pristine tungsten (110) substrate, Nb atom (in Cl2Nb; bonded to 2 Cl, and to 4 W of the surface) of reacted NbCl5 (split into Cl2Nb (on W) and 3 × Cl (on W)), areal coverage of 0.88 per square nanometer by r2SCAN on r2SCAN+rVV10 geometries (remark: other products may be lower) -> initial-state Bader charge of Nb (no core hole) 1.02 e, q_Bader(Nb) with the core hole (hole charge included) 0.57 e, increase in the adsorbate's Bader electron population with the core hole (an overestimate of the charge transfer) 1.37
RuTi (space group Pm-3m, No. 221), Nb_Ru center by r2SCAN -> QTAIM atomic charge q(Nb) -0.30 e, local magnetic moment on Nb 0 Bohr magnetons, defect relaxation volume 4.5 Å3, shortest Nb-Ti interatomic distance 2.66 angstrom, shortest Nb-Ru interatomic distance 3.11 angstrom
IrSi (space group Pnma, No. 62), Nb_Si center by r2SCAN -> QTAIM atomic charge q(Nb) 1.62 e, local magnetic moment on Nb 0 Bohr magnetons, defect relaxation volume 7.8 Å3, shortest Nb-Ir interatomic distance 2.49 angstrom, shortest Nb-Si interatomic distance 2.85 angstrom
HfN (space group Fm-3m, No. 225), interstitial niobium (Nb_i) diffusion by r2SCAN -> Bader charge on Nb at the saddle point 0.82 e, Nb magnetic moment at the saddle point 0 Bohr magnetons, defect relaxation volume in the saddle-point configuration 28.2 Å3, minimum Nb-N distance at the transition state 1.90 angstrom, minimum Nb-Hf distance at the transition state 2.35 angstrom
Ru (space group P63/mmc, No. 194), decohesion at a (0001) layer of niobium atoms substituting for ruthenium, niobium sheet concentration 3.95/nm², equivalent to 1 in every 4 primitive planar cells, neutral supercell, split at an interlayer distance of 2.13 Å and then relaxed, Nb on the exposed face by r2SCAN -> QTAIM atomic charge q(Nb) 1.16 e, shortest Nb-Ru interatomic distance 2.67 angstrom, height h_Nb above the highest host surface atom 0.09 angstrom
monoclinic ZrO2, Y_Zr-Nb_Zr complex, charge 0, atom: Nb with 7 O at 1.89 to 2.27 Å, part of the defect by r2SCAN -> ground-state partial charge on niobium from Bader analysis 2.81 e
TiB2 (space group P6/mmm), Nb on Ti's site by r2SCAN -> QTAIM atomic charge q(Nb) 1.44 e, local magnetic moment on Nb 0 Bohr magnetons, defect relaxation volume 2.2 Å3, shortest Nb-B interatomic distance 2.40 angstrom, shortest Nb-Ti interatomic distance 3.03 angstrom